Calculated properties

Calculations on HfTiO4 [I41/amd] with PBE0 yield an εs of 23.1. As measured, HfTiO4 (Pbcn) has a static permittivity of 33.3 (ceramic, quenched (high) form).
With r²SCAN, we obtain for Bi2O3 [No. 114] an εs of 34.2. Experiment gives Bi2O3 (P21/c) a static permittivity of 18.2 (298 K, at 2 MHz).
Calculations on B2MoO6Sc [No. 148] with r2SCAN+U, with HSE06's ε∞ yield an εs of 9.5.
With r2SCAN+U, with HSE06's ε∞, we obtain for Nb2NiO6 [No. 14] an εs of 29.4. In experiments on Nb2NiO6 (Pbcn), the static permittivity is 21 (ceramic, at 6.5 GHz).
With r²SCAN, we obtain for Bi3ClS4 [No. 160] an εs of 45.0.
With r²SCAN, we obtain for MnP5Si [No. 12] an εs of 22.0.
With r²SCAN, we obtain for CaBiSiS4 [P4/nnc] an εs of 14.9.
With r2SCANh, we obtain for AgAuK2S2 [No. 14] an εs of 6.2.
With r²SCAN, we obtain for BiTiF7 [P21] an εs of 18.9.
Calculations on As4B2GeO11 [No. 5] with HSE06 yield an εs of 5.2.
With B3LYP, we obtain for NaO32ScTi15 [No. 6] an εs of 38.9.
With r2SCAN+U, we obtain for triclinic WO3 [P-1] an εs of 42.2. In experiments on WO3 (P21/c), the static permittivity is 300.
With r2SCAN+rVV10, we obtain for InSbSe3 [No. 62] an εs of 29.3.
Calculations on GeHf2O6 [No. 136] with HSE06 yield an εs of 21.3.
Calculations on Rb3ReO5 [P21] with r2SCAN0 yield an εs of 6.3.
Calculations on zircon-type LuO4P [No. 141] with r²SCAN yield an εs of 8.8.